First-principles data

Formula & Space group & System & Theory & Remark & Result & experiment \\
\hline
SrPdNiAl$_5$ & #44 & - & HSE06 & - & near-Fermi-level density of states (DOS, window half-width ≈ 0.2 eV) 0.261 states/eV per atom & - \\
Rh$_3$Sn & #221 & (111) surface, thickness t = 9.0 Å & rev-vdW-DF2 & - & near-Fermi-level density of states (DOS, window half-width ≈ 0.2 eV) 1.126 states/eV per atom & - \\
UAs$_2$ & #129 & - & r2SCAN & - & near-Fermi-level density of states (DOS, window half-width ≈ 0.2 eV) 1.025 states/eV per atom; near-E$_F$ spin polarization 69.00 %; highest spin moment of any atom 1.686 μ_B & ordered moment 1.6 μB (for U, 4.2 K) \\
Mg$_4$PdBi & #15 & (001) surface, thickness t = 5.3 Å & r2SCAN+SOC & - & near-Fermi-level density of states (DOS, window half-width ≈ 0.2 eV) 0.362 states/eV per atom & - \\
RuFeIrSi & #216 & (110) surface, thickness t = 4.2 Å & r2SCAN & - & near-Fermi-level density of states (DOS, window half-width ≈ 0.2 eV) 0.698 states/eV per atom; near-E$_F$ spin polarization 5.16 %; highest spin moment of any atom 3.396 μ_B & - \\
V$_3$Ru$_3$Ga$_2$ & #160 & (11$\bar{2}$0) surface, thickness t = 4.2 Å & PBEsol & - & near-Fermi-level density of states (DOS, window half-width ≈ 0.2 eV) 0.892 states/eV per atom & - \\
Sc2Sb & P4/nmm & (101) surface, 7.3 Å film & r2SCAN & - & near-Fermi-level density of states (DOS, window half-width ≈ 0.2 eV) 0.945 states/eV per atom & - \\
LaSc$_5$Zn$_4$ & #123 & (110) surface, thickness t = 9.4 Å & r2SCAN & - & near-Fermi-level density of states (DOS, window half-width ≈ 0.2 eV) 1.125 states/eV per atom & - \\
LaCoGeN & #129 & (100) surface, thickness t = 9.6 Å & r2SCAN & - & near-Fermi-level density of states (DOS, window half-width ≈ 0.2 eV) 0.450 states/eV per atom & - \\
Sc$_3$Se$_2$S & #71 & (100) surface, thickness t = 3.7 Å & LDA & - & near-Fermi-level density of states (DOS, window half-width ≈ 0.2 eV) 0.798 states/eV per atom & - \\
Ti$_8$Ir$_2$Ga & #12 & (110) surface, thickness t = 8.2 Å & r2SCAN & - & near-Fermi-level density of states (DOS, window half-width ≈ 0.2 eV) 1.016 states/eV per atom & - \\
BaPd$_2$InAl & #129 & (100) surface, thickness t = 6.8 Å & PBEsol & - & near-Fermi-level density of states (DOS, window half-width ≈ 0.2 eV) 0.577 states/eV per atom & - \\
Mn$_2$Pt$_6$Ni & #69 & (001) surface, thickness t = 5.8 Å & PBEsol & not the ground state & near-Fermi-level density of states (DOS, window half-width ≈ 0.2 eV) 1.103 states/eV per atom; near-E$_F$ spin polarization 30.59 %; highest spin moment of any atom 3.857 μ_B & - \\
La3Rh2CuIn3 & P-62m & - & r2SCAN & - & near-Fermi-level density of states (DOS, window half-width ≈ 0.2 eV) 0.680 states/eV per atom & - \\
YAgAl$_4$Ge$_2$ & #166 & (11$\bar{2}$0) surface, thickness t = 4.2 Å & HSE06 & - & near-Fermi-level density of states (DOS, window half-width ≈ 0.2 eV) 0.414 states/eV per atom & - \\
ZrPd$_6$Au$_2$ & #12 & (100) surface, thickness t = 8.4 Å & HISS & - & near-Fermi-level density of states (DOS, window half-width ≈ 0.2 eV) 0.210 states/eV per atom & - \\
PdNi$_5$ & #187 & (11$\bar{2}$0) surface, thickness t = 5.1 Å & PBEsol & - & near-Fermi-level density of states (DOS, window half-width ≈ 0.2 eV) 1.821 states/eV per atom; near-E$_F$ spin polarization -81.24 %; highest spin moment of any atom 0.839 μ_B & - \\
Hf$_2$NbC$_3$ & #139 & (001) surface, thickness t = 20.4 Å & MVS & - & near-Fermi-level density of states (DOS, window half-width ≈ 0.2 eV) 0.195 states/eV per atom & - \\
Ag2CuInSe4 & I-42m & - & r2SCAN & - & near-Fermi-level density of states (DOS, window half-width ≈ 0.2 eV) 0.521 states/eV per atom & - \\
Y3Ni2Zn & P4/mmm & (101) surface, 12.9 Å film & MS0 & - & near-Fermi-level density of states (DOS, window half-width ≈ 0.2 eV) 0.694 states/eV per atom & - \\
Sc$_4$IrCu$_2$Zn & #166 & - & HSE06 & - & near-Fermi-level density of states (DOS, window half-width ≈ 0.2 eV) 0.530 states/eV per atom & - \\
L12 NbRu$_3$ & - & (311) surface, thickness t = 4.6 Å & HSE06 & - & near-Fermi-level density of states (DOS, window half-width ≈ 0.2 eV) 0.794 states/eV per atom & - \\
CaGa$_2$Al$_2$ & #129 & (100) surface, thickness t = 6.4 Å & rVV10 & - & near-Fermi-level density of states (DOS, window half-width ≈ 0.2 eV) 0.517 states/eV per atom & - \\
LaPtGa$_2$Al & #44 & (100) surface, thickness t = 8.5 Å & r2SCAN+SOC & doubtful & near-Fermi-level density of states (DOS, window half-width ≈ 0.2 eV) 0.575 states/eV per atom & - \\